Calculated properties

Crystal & Case & Functional & Remark & Result \\
\hline
RhCl(PF3)* → Rh(PF3)* + Cl* on Rh(100) & - & rev-vdW-DF2 & this method missed its lab check & activation barrier relative to the adsorbed reactant 0.09 eV \\
the reaction Ni(tmeda)Cl2* → NiCl2* + tmeda* on Al-terminated NiAl(100) & tmeda: tetramethylethylenediamine & r2SCAN+rVV10//rev-vdW-DF2 & the same calculation in rev-vdW-DF2 missed its lab check; may be bound too weakly, as this method favours another spin; the barrier may be far too high, as the path may not begin at the reactant's lowest pose; it probably has a faster way to split; only an estimate, as no saddle converged & activation barrier relative to the adsorbed reactant 1.28 eV; apparent activation energy relative to the gas-phase reactant -3.57 eV \\
Ru(C6H6)(chd)* dissociation to Ru(C6H6)* + chd* on the (10-15) surface of ruthenium & chd: 1,3-cyclohexadiene & RPBE//rev-vdW-DF2 & an adsorbate's ring lies on the surface, and has nearly left its metal; the barrier may be too low, as DFT didn't follow the whole path; DFT didn't follow the whole path & activation barrier relative to the adsorbed reactant 0.39 eV \\
the reaction CCHCHCHCO* → CHCHCHC* + CO* on Ir(100) & - & r2SCAN+rVV10//rev-vdW-DF2 & the same calculation in rev-vdW-DF2 missed its lab check & activation barrier relative to the adsorbed reactant 0.16 eV \\
the reaction MoO2F2* → MoO2F* + F* on Mo(110) precovered with 7.1 CH3 per nm² & 1.12 nm² cell & RPBE//rev-vdW-DF2 & the barrier may be too high, as the path starts above the reactants' lowest state; the saddle has no imaginary mode on a rigid slab & activation barrier relative to the adsorbed reactant 1.06 eV; apparent activation energy relative to the gas-phase reactant 0.27 eV; ΔE_a,app (covered − clean), with gas-phase reference states 2.30 eV \\